Relaxed structures from a DFT study of Rh(CH2CHCH2) adsorbed on Al/Rh-terminated RhAl(110) precovered with 3.0 I per nm²

They can include metastable forms and reference structures, such as a clean host or a free molecule. Learned potentials proposed many of the starting structures, and made any amorphous part.

A slab (Al32C3H5I3Rh33), relaxed in rev-vdW-DF2 with the first 32 atoms held:
76
Lattice="10.3569 0 0 -3.4523 9.7646 0 0 0 25" pbc="T T F"
Rh 0.863 1.221 6
Al 3.452 1.221 6
Rh 6.042 1.221 6
Al 8.631 1.221 6
Al 0 3.662 6
Rh 2.589 3.662 6
Al 5.178 3.662 6
Rh 7.768 3.662 6
Rh -0.863 6.103 6
Al 1.726 6.103 6
Rh 4.315 6.103 6
Al 6.905 6.103 6
Al -1.726 8.544 6
Rh 0.863 8.544 6
Al 3.452 8.544 6
Rh 6.042 8.544 6
Al 0 0 8.114
Rh 2.589 0 8.114
Al 5.178 0 8.114
Rh 7.768 0 8.114
Rh -0.863 2.441 8.114
Al 1.726 2.441 8.114
Rh 4.315 2.441 8.114
Al 6.905 2.441 8.114
Al -1.726 4.882 8.114
Rh 0.863 4.882 8.114
Al 3.452 4.882 8.114
Rh 6.042 4.882 8.114
Rh -2.589 7.324 8.114
Al 0 7.324 8.114
Rh 2.589 7.324 8.114
Al 5.179 7.324 8.114
Rh 0.865 1.208 10.204
Rh 6.05 1.222 10.202
Al -0.004 3.661 10.225
Rh 2.588 3.666 10.176
Al 5.183 3.67 10.225
Rh 7.765 3.662 10.196
Rh -0.851 6.096 10.195
Rh 4.316 6.109 10.192
Al 6.903 6.1 10.236
Al 3.448 8.544 10.247
Rh 0.839 8.561 10.224
Rh 6.033 8.551 10.18
Al 3.445 1.218 10.27
Al 8.632 1.215 10.266
Al 1.724 6.113 10.271
Al -1.727 8.541 10.258
Rh 7.748 7.306 12.231
Al 5.151 0.138 12.324
Al 1.775 2.409 12.31
Rh -0.817 2.473 12.281
Rh 4.306 2.537 12.268
Rh 0.861 4.8 12.288
Al 3.395 4.931 12.348
Rh 5.996 4.857 12.295
Rh 2.627 7.341 12.299
Rh 4.31 9.724 12.31
Al 10.327 0.006 12.362
Al 6.985 2.4 12.371
Al 8.561 4.91 12.378
Al -0.028 7.222 12.4
Al 5.233 7.277 12.363
Rh -0.928 9.743 12.411
Rh 0.982 8.577 14.133
C 1.76 0.299 14.458
H 0.681 0.12 14.625
I 5.503 3.44 14.655
I -0.259 3.797 14.68
H 1.983 1.333 14.76
I 3.577 8.454 14.782
C -0.871 9.082 15.176
H -1.343 8.108 15.353
C 0.26 9.439 15.948
H 4.008 0.726 16.015
H 0.568 8.809 16.786

A slab (Al32C3H5I3Rh33), relaxed in rev-vdW-DF2 with the first 32 atoms held:
76
Lattice="10.3569 0 0 -3.4523 9.7646 0 0 0 25" pbc="T T F"
Rh 0.863 1.221 6
Al 3.452 1.221 6
Rh 6.042 1.221 6
Al 8.631 1.221 6
Al 0 3.662 6
Rh 2.589 3.662 6
Al 5.178 3.662 6
Rh 7.768 3.662 6
Rh -0.863 6.103 6
Al 1.726 6.103 6
Rh 4.315 6.103 6
Al 6.905 6.103 6
Al -1.726 8.544 6
Rh 0.863 8.544 6
Al 3.452 8.544 6
Rh 6.042 8.544 6
Al 0 0 8.114
Rh 2.589 0 8.114
Al 5.178 0 8.114
Rh 7.768 0 8.114
Rh -0.863 2.441 8.114
Al 1.726 2.441 8.114
Rh 4.315 2.441 8.114
Al 6.905 2.441 8.114
Al -1.726 4.882 8.114
Rh 0.863 4.882 8.114
Al 3.452 4.882 8.114
Rh 6.042 4.882 8.114
Rh -2.589 7.324 8.114
Al 0 7.324 8.114
Rh 2.589 7.324 8.114
Al 5.179 7.324 8.114
Rh 0.867 1.211 10.206
Rh 6.056 1.216 10.19
Al 0.001 3.659 10.226
Rh 2.58 3.672 10.176
Al 5.18 3.669 10.235
Rh 7.762 3.656 10.19
Rh -0.852 6.105 10.201
Rh 4.31 6.1 10.193
Al 6.903 6.096 10.22
Al 3.445 8.546 10.245
Rh 6.042 8.547 10.184
Rh 0.841 8.561 10.227
Al 3.447 1.221 10.259
Al 8.627 1.219 10.274
Al 1.729 6.112 10.278
Al -1.723 8.544 10.278
Rh 4.324 2.504 12.236
Al 10.333 0.005 12.349
Al 5.171 0.143 12.317
Al 1.775 2.417 12.312
Rh -0.83 2.479 12.29
Rh 0.86 4.814 12.298
Rh 6.068 4.899 12.299
Al 8.628 4.873 12.317
Rh 2.634 7.33 12.305
Al 5.184 7.315 12.296
Rh 7.726 7.275 12.271
Rh 4.318 9.733 12.318
Rh 2.535 -0.001 12.419
Al 6.926 2.449 12.402
Al 3.453 4.894 12.399
Al -0.024 7.245 12.411
Rh 1.013 8.609 14.135
C 1.85 0.396 14.48
H 0.769 0.241 14.643
I -0.088 3.707 14.694
I 6.878 6.105 14.68
H 2.099 1.429 14.763
I 3.587 8.45 14.788
C -0.793 9.181 15.208
H -1.283 8.221 15.416
C 0.361 9.529 15.949
H 4.134 0.81 15.987
H 0.675 8.91 16.794

A slab (Al32C3H5I3Rh33), relaxed in rev-vdW-DF2 with the first 32 atoms held:
76
Lattice="10.3569 0 0 -3.4523 9.7646 0 0 0 25" pbc="T T F"
Rh 0.863 1.221 6
Al 3.452 1.221 6
Rh 6.042 1.221 6
Al 8.631 1.221 6
Al 0 3.662 6
Rh 2.589 3.662 6
Al 5.178 3.662 6
Rh 7.768 3.662 6
Rh -0.863 6.103 6
Al 1.726 6.103 6
Rh 4.315 6.103 6
Al 6.905 6.103 6
Al -1.726 8.544 6
Rh 0.863 8.544 6
Al 3.452 8.544 6
Rh 6.042 8.544 6
Al 0 0 8.114
Rh 2.589 0 8.114
Al 5.178 0 8.114
Rh 7.768 0 8.114
Rh -0.863 2.441 8.114
Al 1.726 2.441 8.114
Rh 4.315 2.441 8.114
Al 6.905 2.441 8.114
Al -1.726 4.882 8.114
Rh 0.863 4.882 8.114
Al 3.452 4.882 8.114
Rh 6.042 4.882 8.114
Rh -2.589 7.324 8.114
Al 0 7.324 8.114
Rh 2.589 7.324 8.114
Al 5.179 7.324 8.114
Rh 0.873 1.211 10.177
Al 3.458 1.217 10.245
Rh 6.027 1.227 10.199
Al 8.621 1.225 10.233
Rh 2.606 3.648 10.207
Al 0.001 3.666 10.238
Rh 7.75 3.666 10.197
Rh -0.863 6.103 10.192
Al 1.728 6.092 10.229
Rh 4.322 6.1 10.194
Al 6.905 6.105 10.239
Rh 0.863 8.543 10.201
Al 3.452 8.548 10.25
Rh 6.041 8.547 10.202
Al 5.189 3.655 10.278
Al -1.729 8.543 10.267
Rh -0.846 2.432 12.225
Rh 2.612 0.027 12.297
Rh 7.802 0.002 12.261
Rh 4.302 2.409 12.327
Al 1.663 2.481 12.334
Rh 0.883 4.922 12.298
Rh 6.089 4.929 12.306
Rh 2.57 7.256 12.276
Rh 7.767 7.267 12.299
Al 6.928 2.499 12.441
Al -1.659 4.843 12.37
Al 3.527 4.835 12.356
Al -0.053 7.352 12.362
Al 5.127 7.37 12.374
Al 1.783 9.652 12.371
Al -3.426 9.755 12.367
Rh 5.885 1.186 14.333
I 3.244 1.337 14.736
H 8.828 1.311 14.692
I 1.96 5.967 14.684
I 6.603 6.314 14.701
C 7.882 1.359 15.235
H 4.147 8.958 15.325
C 7.24 0.17 15.66
H 7.709 2.298 15.774
C 6.004 0.302 16.329
H 1.945 9.18 16.521
H 5.826 1.156 16.99

A slab (Al32C3H5I3Rh33), relaxed in rev-vdW-DF2 with the first 32 atoms held:
76
Lattice="10.3569 0 0 -3.4523 9.7646 0 0 0 25" pbc="T T F"
Rh 0.863 1.221 6
Al 3.452 1.221 6
Rh 6.042 1.221 6
Al 8.631 1.221 6
Al 0 3.662 6
Rh 2.589 3.662 6
Al 5.178 3.662 6
Rh 7.768 3.662 6
Rh -0.863 6.103 6
Al 1.726 6.103 6
Rh 4.315 6.103 6
Al 6.905 6.103 6
Al -1.726 8.544 6
Rh 0.863 8.544 6
Al 3.452 8.544 6
Rh 6.042 8.544 6
Al 0 0 8.114
Rh 2.589 0 8.114
Al 5.178 0 8.114
Rh 7.768 0 8.114
Rh -0.863 2.441 8.114
Al 1.726 2.441 8.114
Rh 4.315 2.441 8.114
Al 6.905 2.441 8.114
Al -1.726 4.882 8.114
Rh 0.863 4.882 8.114
Al 3.452 4.882 8.114
Rh 6.042 4.882 8.114
Rh -2.589 7.324 8.114
Al 0 7.324 8.114
Rh 2.589 7.324 8.114
Al 5.179 7.324 8.114
Rh 0.873 1.218 10.21
Rh 6.046 1.208 10.188
Al 8.632 1.227 10.225
Rh 2.581 3.668 10.181
Al 5.184 3.667 10.237
Rh 7.772 3.666 10.192
Rh -0.865 6.095 10.204
Al 1.719 6.105 10.243
Rh 4.306 6.104 10.189
Al 6.897 6.1 10.222
Rh 0.834 8.558 10.222
Rh 6.038 8.552 10.183
Al 3.454 1.224 10.26
Al 0.004 3.665 10.271
Al 3.436 8.545 10.265
Al -1.731 8.555 10.27
Rh 4.328 2.476 12.237
Rh 7.789 0.066 12.282
Rh 9.436 2.417 12.288
Al 1.689 2.489 12.343
Al 6.853 2.508 12.35
Rh 0.895 4.911 12.315
Rh 6.042 4.948 12.292
Al -0.161 7.307 12.322
Rh 2.574 7.284 12.293
Rh 7.659 7.311 12.268
Al 5.101 7.379 12.329
Rh 2.611 0.127 12.422
Al 5.254 0.055 12.409
Al -1.669 4.828 12.395
Al 3.512 4.854 12.358
Al -3.403 9.732 12.351
Rh 0.873 8.414 14.131
C 2.408 0.916 14.488
I 8.91 1.02 14.674
H 1.414 1.352 14.671
H 3.2 1.639 14.733
I 7.207 5.902 14.662
I 1.942 6.045 14.781
H -1.731 8.723 15.146
C -0.863 9.391 15.156
C 0.191 9.078 16.035
H 4.378 0.08 16.313
H 0.07 8.256 16.745

A slab (Al32C3H5I3Rh33), relaxed in rev-vdW-DF2 with the first 32 atoms held:
76
Lattice="10.3569 0 0 -3.4523 9.7646 0 0 0 25" pbc="T T F"
Rh 0.863 1.221 6
Al 3.452 1.221 6
Rh 6.042 1.221 6
Al 8.631 1.221 6
Al 0 3.662 6
Rh 2.589 3.662 6
Al 5.178 3.662 6
Rh 7.768 3.662 6
Rh -0.863 6.103 6
Al 1.726 6.103 6
Rh 4.315 6.103 6
Al 6.905 6.103 6
Al -1.726 8.544 6
Rh 0.863 8.544 6
Al 3.452 8.544 6
Rh 6.042 8.544 6
Al 0 0 8.114
Rh 2.589 0 8.114
Al 5.178 0 8.114
Rh 7.768 0 8.114
Rh -0.863 2.441 8.114
Al 1.726 2.441 8.114
Rh 4.315 2.441 8.114
Al 6.905 2.441 8.114
Al -1.726 4.882 8.114
Rh 0.863 4.882 8.114
Al 3.452 4.882 8.114
Rh 6.042 4.882 8.114
Rh -2.589 7.324 8.114
Al 0 7.324 8.114
Rh 2.589 7.324 8.114
Al 5.179 7.324 8.114
Rh 0.874 1.211 10.177
Al 3.459 1.217 10.243
Rh 6.03 1.225 10.197
Al 8.623 1.223 10.232
Rh 2.603 3.647 10.203
Al 0.005 3.667 10.237
Rh 7.753 3.664 10.194
Rh -0.86 6.107 10.196
Al 1.729 6.096 10.232
Rh 4.325 6.102 10.192
Al 6.906 6.104 10.237
Rh 0.86 8.542 10.206
Rh 6.042 8.546 10.202
Al 5.189 3.655 10.278
Al -1.73 8.544 10.265
Al 3.454 8.545 10.25
Rh -0.841 2.433 12.223
Rh 2.617 0.029 12.292
Rh 7.808 -0.001 12.259
Rh 4.311 2.406 12.322
Al 1.674 2.474 12.35
Al 3.533 4.832 12.346
Rh 0.926 4.895 12.298
Rh 6.099 4.922 12.307
Rh 2.611 7.234 12.278
Rh 7.769 7.262 12.294
Al 6.932 2.497 12.431
Al -1.647 4.844 12.351
Al -0.056 7.358 12.383
Al 5.137 7.366 12.393
Al 1.795 9.652 12.362
Al -3.422 9.752 12.367
Rh 5.901 1.208 14.329
H 8.837 1.546 14.65
I 3.266 1.223 14.747
I 1.453 6.337 14.669
I 6.656 6.306 14.708
C 7.893 1.54 15.2
H 4.316 9.127 15.335
C 7.343 0.317 15.656
H 7.662 2.475 15.725
C 6.108 0.374 16.338
H 2.116 9.215 16.555
H 5.878 1.226 16.985

A slab (Al32I3Rh32), relaxed in rev-vdW-DF2 with the first 32 atoms held:
67
Lattice="10.3569 0 0 -3.4523 9.7646 0 0 0 25" pbc="T T F"
Rh 0.863 1.221 6
Al 3.452 1.221 6
Rh 6.042 1.221 6
Al 8.631 1.221 6
Al 0 3.662 6
Rh 2.589 3.662 6
Al 5.178 3.662 6
Rh 7.768 3.662 6
Rh -0.863 6.103 6
Al 1.726 6.103 6
Rh 4.315 6.103 6
Al 6.905 6.103 6
Al -1.726 8.544 6
Rh 0.863 8.544 6
Al 3.452 8.544 6
Rh 6.042 8.544 6
Al 0 0 8.114
Rh 2.589 0 8.114
Al 5.178 0 8.114
Rh 7.768 0 8.114
Rh -0.863 2.441 8.114
Al 1.726 2.441 8.114
Rh 4.315 2.441 8.114
Al 6.905 2.441 8.114
Al -1.726 4.882 8.114
Rh 0.863 4.882 8.114
Al 3.452 4.882 8.114
Rh 6.042 4.882 8.114
Rh -2.589 7.324 8.114
Al 0 7.324 8.114
Rh 2.589 7.324 8.114
Al 5.179 7.324 8.114
Rh 0.849 1.227 10.185
Rh 6.045 1.223 10.196
Al -0.002 3.661 10.243
Rh 2.587 3.663 10.191
Al 5.18 3.664 10.238
Rh 7.771 3.662 10.206
Rh -0.854 6.093 10.191
Rh 4.318 6.11 10.2
Al -1.728 8.544 10.227
Rh 0.871 8.534 10.183
Al 3.451 8.543 10.242
Rh 6.028 8.55 10.191
Al 3.449 1.22 10.252
Al 8.636 1.215 10.276
Al 1.719 6.107 10.278
Al 6.906 6.108 10.251
Rh -2.57 7.354 12.236
Rh -0.881 9.742 12.242
Rh -0.807 2.46 12.301
Rh 4.315 2.5 12.293
Rh 0.858 4.822 12.299
Rh 5.989 4.863 12.289
Rh 2.579 7.388 12.302
Rh 4.254 9.74 12.293
Al 5.107 0.045 12.363
Al 10.344 0.002 12.43
Al 1.778 2.389 12.382
Al 6.972 2.397 12.379
Al 3.392 4.937 12.356
Al 8.565 4.945 12.39
Al 0.001 7.316 12.434
Al 5.251 7.292 12.416
I 5.505 3.468 14.649
I -0.356 3.885 14.672
I 3.756 8.338 14.681
